| Crystal | Symmetry | System | Method | Remark | Substitutional energy [eV] |
|---|---|---|---|---|---|
| TaRu5Al4 | P4/mmm | Ir substituting for Ru (next to 4 Al, 6 Ru and 4 Ta), 1 in 20 | r2SCAN+rVV10 | - | -0.36 |
| Mg3Pt3Al2 | P63/mcm | In substituting for Mg, 1 in 12 | SCAN+rVV10 | doubtful: it includes the strain energy of another functional's geometry | 0.37 |